First-principles data

The band of the symmetric Mo-C stretch of C bonded to three Mo and O (one mode per cell) at the reacting site after the step Ru(dmbd)(CO)3 → Ru(dmbd)(CO)2* + CO* (dmbd = 2,3-dimethylbutadiene) on clean Mo(110) surface (A_cell = 1.1 nm²) was studied in GGA-PBEsol (remark: such values missed their lab check in r2SCAN+rVV10; the product may have lower forms), where its ω_harm equals 531 cm-1.
The band of the skeletal bend at C bonded to O and Ru (mixed with the antisymmetric Ru-C stretch of C bonded to O and Ru; skeletal bend at Ru bonded to six C and N; the lower in wavenumber of 2 such; one mode per cell) at the reacting site after the step Ru(chd)(CO)3 → Ru(chd)(CO)2* + CO (chd = 1,3-cyclohexadiene) on β-phase Si3N4 (0001) surface with areal densities of 6.0 NH2/nm² and 6.0 NH/nm² (A_cell = 1.5 nm²) was studied in GGA-PBEsol (remark: such values missed their lab check in r2SCAN+rVV10; the product may have lower forms), where its ω_harm equals 451 cm-1.
Within rev-vdW-DF2, the band of the symmetric B-H stretch of BH2 bonded to Si (one mode per cell) at the reacting site after the step BH3(g) → BH2* + H* (at the two atoms of one dimer (bare Si and bare Si)) on clean Si0.5Ge0.5(001)-2×1 (2.5 nm² cell) (remark: the product may have lower forms) is found to have an ω_harm of 2493 cm-1.
Within GGA-PBEsol, the band of the antisymmetric C-H stretch of CH2 bonded to C and Ru (2 modes per cell) at the reacting site after the step O-H* + Ru(EtCp)(dmpd) → O-Ru(dmpd)* + EtCpH (dmpd = 2,4-dimethylpentadienyl) on α-cristobalite SiO2(101) surface with 4.9 single silanol groups per nm² (A_cell = 1.6 nm²) (remark: such values missed their lab check in r2SCAN+rVV10; the product may have lower forms) is found to have an ω_harm (intensity-weighted mean) of 3070 cm-1.
The band of the antisymmetric Ru-O stretch of O bonded to three Ru and Si (one mode per cell) at the reacting site after the step SiMe3(NMe2) → SiMe3* + NMe2* on Ru(0001), with a quarter layer of O in hcp hollows (2×2) (A_cell = 1.0 nm²) was studied in GGA-PBEsol (remark: such values missed their lab check in r2SCAN+rVV10; the product may have lower forms), where its ω_harm equals 321 cm-1.
The band of the S-H stretch of weakly hydrogen-bonded SH bonded to Ge (one mode per cell) at the reacting site before the step S-H* + SiMe3(NMe2) → S-SiMe3* + HNMe2 on 2×1-reconstructed (100) face of germanium with each row consisting of identically oriented SH–Ge–Ge–H dimers (A_cell = 1.3 nm²) was studied in r2SCAN+rVV10, where its ω_harm equals 2595 cm-1 and its ω_harm (D in place of H) equals 1864 cm-1.
Within HSE06 at r2SCAN's lattice, the aluminum–magnesium complex (Al_Zn–Mg_Zn) in B4 ZnO (charge +1, Cs symmetry, local vibrational mode: the 3rd highest of 9) (remark: its lab check passed, but had no case like this) is found to have a harmonic vibrational wavenumber of 688 cm-1.
The band of the Hf-O stretch of OH bonded to Hf (mixed with the bend of OH bonded to Hf; 2 modes per cell) at the reacting site before the step O-H* + MoO2Cl2 → O-MoO2Cl* + HCl on amorphous HfO2 surface carrying 6.7 × 10¹⁴ OH/cm² (A_cell = 1.2 nm²) was studied in rev-vdW-DF2 (remark: such values missed their lab check in r2SCAN+rVV10; one small patch, and a learned potential made the glass), where its ω_harm (intensity-weighted mean) equals 544 cm-1.
Within HSE06 at r2SCAN's lattice, the titanium–hydrogen complex (Ti_Al–H_i) in wurtzite AlN (space group P63mc) (charge -1, Cs symmetry, local vibrational mode: the 3rd highest of 3) is found to have a harmonic vibrational wavenumber of 1238 cm-1.
Within rev-vdW-DF2, the band of the bend of CH bonded to two C (mixed with the C-C stretch of CH bonded to two C; the highest in wavenumber of 7 such; one mode per cell) at the reacting site after the step Si-H* + CoCp2 → Si-C5H5* + CoH(C5H5) on Si(100)-(2×1), with one H on each dimer atom (1.2 nm² cell) (remark: the product may have lower forms) is found to have an ω_harm of 1371 cm-1.
Within rev-vdW-DF2, the band of the bend of OH bonded to two Zn (one mode per cell) at the reacting site before the step O-H* + SiH3(NiPr2) → O-SiH3* + HNiPr2 on amorphous InGaZnO4 surface carrying 6.9 × 10¹⁴ OH/cm² (A_cell = 1.2 nm²) (remark: such values missed their lab check in r2SCAN+rVV10; one small patch, and a learned potential made the glass) is found to have an ω_harm of 869 cm-1.
The phosphorus–phosphorus complex (P_C–P_Si) in 4H-SiC (space group P63mc) (4H polytype, charge 0, Cs symmetry, local vibrational mode: the highest of 3, mostly of atoms other than the defect's P, in a phonon gap) was studied in RPBE at r2SCAN's lattice (remark: its lab check passed, but had no case like this), where its harmonic vibrational wavenumber equals 713 cm-1.